* GeSi2C2Sn in P3m1, No. 156: HSE06 mean atomic volume 15.5 Å³ per atom